Simulation summary

Compound & Symmetry & Case & Theory & Calculated height of the onset of absorption above the band gap with spin-orbit coupling [eV] & Refractive index at 589 nm with spin-orbit coupling & Birefringence at 589 nm with spin-orbit coupling \\
\hline
Bi1 Se1 Te1 & C2/m & gap: HSE06, wavelength: 589, thickness: 500 & an independent-particle absorption spectrum with spin-orbit coupling (r2SCAN, with HSE06's shift) & 0.03 & 4.47 & 0.572 \\
N1 O39 Pb8 Tc1 Ti15 & Cm & gap: HSE06, wavelength: 589, thickness: 500 & an independent-particle absorption spectrum with spin-orbit coupling (r2SCAN, with HSE06's shift) & 0.01 & 2.28 & 0.109 \\
Ba7 Hf4 O17 & C2/c & gap: HSE06, wavelength: 589, thickness: 500 & an independent-particle absorption spectrum with spin-orbit coupling (r2SCAN, with HSE06's shift) & 0.73 & 2.00 & 0.011 \\